When Si1 Sn1 (space group P63mc, No. 186) is calculated with PBE (remark: without LO-TO splitting), the maximum zone-center phonon frequency (no LO-TO splitting) is 336 cm^-1.